Computed values

Crystal  Case  Method  Remark  Transition level below conduction band (+1/-1) [eV]
F_O defect in a-In-Ga-Zn-O with a cation ratio of In:Ga:Zn = 3:1:2  O site originally coordinated by Ga (1.90 Å) and two In (2.04 and 2.20 Å)  DFT-r2SCAN  a learned potential made the glass; not checked against measurements; one site in one model; in a larger cell the conduction band may take its electrons  -1.08